crystal	space group	case	theory	remark	result
anatase (TiO2)	-	Ti monovacancy, μ_tot(q = 0) = 2 μB, μ_tot(q = -1) = 1 μB, q = -1 in a metastable atomic configuration	HSE06	one charge is never the lowest (negative U); from an extrapolated curve; such values missed their lab check	reorganisation energy λ for q = -1, starting at the q = 0 equilibrium geometry 1.89 eV; Huang–Rhys S of the final charge state -1 after a vertical transition at the geometry of charge state 0 41
m-HfO2	-	La dopant on a Hf site neighboring a C dopant on an O site, charge 0, spin 1/2, on the O site with 4 Hf at a mean 2.20 Å, about C1 symmetry, nucleus: La with 6 O at 2.24 to 2.45 Å and 1 C at 2.56 Å, part of the defect, 2.56 Å from the atom with the most spin	HSE06	the isotropic part lacks core polarization	principal ¹³⁹La hyperfine coupling of smallest magnitude -10.8 MHz; middle eigenvalue of the ¹³⁹La hyperfine interaction tensor (ordered by absolute value) -15.8 MHz; largest-magnitude principal value of the ¹³⁹La hyperfine tensor 42.7 MHz
amorphous In-Ga-Zn oxide (In:Ga:Zn = 2:1:2)	-	In atom (bonded to 5 O; 2.76 Å from the defect) at interstitial H (charge +1; as a hydroxyl; nearest metals Zn at 2.5 Å, In at 2.7 Å, Zn at 2.7 Å, In at 2.8 Å and In at 3.5 Å)	r2SCAN	such values missed their lab check, which had only other elements; a learned potential made the glass; includes a lasting rearrangement of the glass	¹¹⁵In quadrupolar coupling constant C_Q -71 MHz; η (EFG) 0.63
excess nitrogen atom in a-Ti35Si22N43	-	average over structural realizations, fractional occupancy 0.5 at the lowest-energy site, at equilibrium in an ideal N2 atmosphere	PBEsol on rescaled r²SCAN geometries	not checked against measurements; a most stable site has a host atom moved to another place, and a lower one may have been missed; a learned potential made the glass	log₁₀ P (gas pressure P in bar) at 25 °C -56.9; log₁₀ P (gas pressure P in bar) at 100 °C -43.6; log₁₀ P (gas pressure P in bar) at 400 °C -20.1
GeO2 on Ge(001) (model 2)	-	added F atom (bonded to 1 Ge at 1.73 Å; 2.5 Å into the amorphous GeO2 from the interface) at a Ge dangling bond (backed by two O and one Ge) with added F (charge 0; 1.7 Å into the amorphous GeO2 from the interface) in a stack	HSE06 ΔSCF	atoms' shifts narrowly missed their lab check; one small model of the interface	Ge-VBM-referenced F 1s binding energy Eb with single-line calibration to experiment 684.21 eV
octafluorocyclobutane adsorbed on bare In0.5Ga0.5As(110)	-	0.69 intact molecules per nm²	ωB97M-V//r²SCAN+rVV10	the same calculation in r2SCAN+rVV10 missed its lab check; the alloy is an ordered stand-in	E_slab+ads − E_slab − E_ads,free -0.47 eV
bare AlN(10-10) surface	-	Si atom (in Cl2HSi; bonded to H and 2 Cl, and to N of the surface) of reacted SiHCl3 (split into Cl2HSi (on Al and N) and Cl (on Al)), adsorbed at an areal density of 1.08/nm²	PBEsol ΔSCF on r²SCAN+rVV10 geometries	its lab check passed, but had no case like this; other products may be lower	BE(Si 2p3/2) relative to E_vac of the surface prior to adsorption (single-line experimental calibration) 107.41 eV
4H-SiC	-	C monovacancy neighboring a S dopant on a C site, 4H polytype, charge +1, spin 1/2, on the hexagonal site of C and the quasi-cubic site of C, about Cs symmetry, nucleus: S with 4 Si at 2.15 to 2.44 Å, part of the defect, 3.48 Å from the atom with the most spin	HSE06	-	e²Qq/h of ³³S 8.05 MHz; quadrupole asymmetry parameter 0.36; ∫(ρ↑ − ρ↓) dV over the atom's Voronoi cell -0.003 electrons; s-orbital spin population in the atom's PAW sphere -0.001 electrons; atomic p spin population ρp (PAW sphere) -0.002 electrons; d-projected spin magnetization within the atom's PAW sphere -0.001 electrons
aqueous Ge(SiH3)3-OH + HF reaction (Ge–O cleavage, SiGe cluster model)	-	with 3 extra water molecules treated explicitly, 1 mol L⁻¹ etchant, direct pathway involving no adduct	r²SCAN-D4/SMD//B3LYP-D4	this method missed its lab check	ΔG‡ at 25 °C (maximum rise in G from the reactants or any prior minimum) 60.8 kJ mol⁻¹; log10 of the per-bond transition state theory rate in s⁻¹ at 25 °C in 1 M etchant 2.1
the second transition state in the aqueous cleavage of the Si-O bond of SiF3-OGa(OH)2(H2O) (a cluster model of a silicate of Ga) by H3PO4	-	3 further explicit waters, etchant at 1 mol/L, associative path; at this point: 2 H transfers	B3LYP-D4/C-PCM	-	length of the Si–O bond to the leaving group 1.681 Å; magnitude of the imaginary wavenumber 551 cm⁻¹
W on Si's site near the interface of pseudomorphic Si0.75Ge0.25 on Si(001)	-	distance from interface 1 into Si0.75Ge0.25 = 2.1 Å, 4 bonds to Si	HSE06	one site in one model	total spin magnetic moment (q = -1) 1 μB; minimum bond length at the W atom (W–Si bond), charge state -1 2.405 Å; IAO charge of the W atom, charge state -1 0.19 e; Hirshfeld spin on the main spin-bearing atom, W, q = -1 0.81 μB
a Ga vacancy near the interface of amorphous Al2O3 on amorphous InGaZnO4	-	2.2 Å into the amorphous InGaZnO4 from interface 1	HISS	one site in one model; an unsure charge correction; the same calculation in HSE06 missed its lab check	E(-1/-3) − EV, with EV of amorphous InGaZnO4 2.39 eV
GaP	-	Mn dopant on a Ga site, charge 0, spin 2, about C3v symmetry, nucleus: P with 3 Ga at 2.35 to 2.37 Å and 1 Mn at 2.42 Å, 2.42 Å from the atom with the most spin	r²SCAN on HSE06 geometries	rough, as it's sensitive to the k-mesh; the isotropic part lacks core polarization	isotropic ³¹P hyperfine coupling constant -21.2 MHz; ³¹P anisotropic hyperfine coupling constant b (A∥ = a + 2b) -13.5 MHz
a-InGaZnO4 functionalized with OH at 6.9 groups/nm²	-	surface O atom (bonded to Ga, and to Hf of the adsorbate; 0.6 Å below the adsorbate-free surface's top heavy atom) beside the adsorbed product of the step O-H* + O-Hf(NMe2)3* → (O)2Hf(NMe2)2* + HNMe2 (earlier: Hf(NMe2)4 binds at O-H and loses NMe2 as HNMe2), adsorbed at an areal density of 0.86/nm²	r²SCAN+rVV10	one small patch, and a learned potential made the glass; the surface is metastable, as it has a lower form; the product may have lower forms	O–Ga bond length 1.79 Å; length of the O-Hf bond to the adsorbed species 1.95 Å
rutile SnO2	P42/mnm	In dopant on a Sn site neighboring an In dopant on a Sn site, ground-state configuration in each charge state	HSE06	not checked against measurements	(0/−1) defect level above the top of the valence band 0.61 eV; pressure dependence of the (0/-1) level above EV, d(ET − EV)/dP -4 meV/GPa; d[EC − ε(0/-1)]/dP 59 meV/GPa
the reactant complex of the gas-phase protolysis ScBr2F + HF → ScBrF2 + HBr	-	singlet	r²SCAN-D4//ωB97X-D3(BJ)	not checked against measurements	enthalpy relative to the separated reactants at 298 K -82.7 kJ mol⁻¹
amorphous 1:4:1 indium-gallium-zinc oxide	-	H atom (of a hydroxyl; nearest O at 0.970 and 2.35 Å; its O has Ga at 1.89 Å (which has 4 O), In at 2.35 Å (6 O), Zn at 2.38 Å (5 O)) at interstitial H (charge +1; as a hydroxyl; nearest metals Ga at 2.4 Å, In at 2.7 Å, Ga at 3.0 Å, Zn at 3.1 Å and Ga at 3.4 Å)	LAK on r²SCAN geometries	such values missed their lab check, which had only other elements; a learned potential made the glass	nuclear quadrupole coupling constant C_Q of ²H 0.287 MHz; η (EFG) 0.07
amorphous GaZnO_x (Ga/Zn = 2/1)	-	O atom (bonded to 2 Ga and 1 Zn at 1.82 to 1.89 Å), non-defective cell, melt-quench realization 4	LAK on r²SCAN geometries	such values missed their lab check; a learned potential made the glass	C_Q(¹⁷O) 5.31 MHz
an extra Co atom in amorphous MgAl2O4	-	charge +2, Fermi level at mid-gap, mean over cells' lowest sites	PBEsol on r²SCAN geometries	not checked against measurements; a learned potential made the glass	dissolution energy relative to bulk Co 2.55 eV; solution energy (atomic Co reference) -3.27 eV
diffusion of the pair of substitutional S and a vacancy on Ir sites along the Σ5 (310)[001] symmetric tilt grain boundary in CsCl-type IrAl	-	-	RPBE	not checked against measurements	defect formation energy at the boundary minus that of the same defect in bulk IrAl -1.11 eV
transition state of the gas-phase ligand exchange Pt(MeCp)(CH3)3 + TiCl4 → Pt(MeCp)(CH3)2Cl + Ti(CH3)Cl3	-	on the singlet potential energy surface	ωB97X-D3(BJ)	-	r(Ti–C) for the bond being formed 2.13 Å; Mayer bond order of the forming Ti-C bond 1.01
formation of MoHI5 from MoI4 and HI by gas-phase oxidative addition	-	-	PBE0-D3(BJ) on a saddle from the learned potential OrbMol-v2	not checked against measurements; DFT didn't confirm this saddle	relative electronic energy ΔE of the singlet TS (separated reactants as zero) 81.4 kJ mol⁻¹
the gas-phase ligand exchange Co(CH2CHCH2)(CO)3 + AlH(CH3)2 → CoH(CO)3 + Al(CH2CHCH2)(CH3)2	-	-	transition-state theory with Eckart tunneling on r²SCAN-D4//ωB97X-D3(BJ) (ωB97X-V for some structures)	not checked against measurements	log10 k at 100 °C (high-pressure limit, k in cm³ molecule⁻¹ s⁻¹) -25.2; log10 k at 200 °C (high-pressure limit, k in cm³ molecule⁻¹ s⁻¹) -23.0; log10 k at 300 °C (high-pressure limit, k in cm³ molecule⁻¹ s⁻¹) -21.4; log10 k at 400 °C (high-pressure limit, k in cm³ molecule⁻¹ s⁻¹) -20.4
H2O on Mo(321) with 6.3 preadsorbed Br atoms per nm²	-	simulation cell of 1.11 nm² in the surface plane	RPBE//rev-vdW-DF2	the same calculation in rev-vdW-DF2 missed its lab check on clean surfaces	chemisorption or physisorption energy (negative if bound) -0.06 eV; shift in adsorption energy vs. the clean surface (positive if weaker) 0.41 eV